Calculated properties

According to PBEsol+D3, the (001) surface plane of potassium copper sulfide KCuS (space group #62) (9.3 Å thick film) has an ionisation energy of 3.5 eV.
At the HSE06+D3 level, a sheet of In2S3 (space group Cm) (3 layers) (remark: doubtful) shows an ionisation energy of 6.8 eV.
According to rVV10, a 2D sheet of copper chromium sulfide Cu2CrS4 (space group #121) (3-layer slab) has an ionisation energy of 5.5 eV.
At the DFT (LDA) level, the (11-20) surface of Cd3Zn2S2Te3 (space group R3m) (8.5 Å film) shows an ionisation energy of 5.6 eV.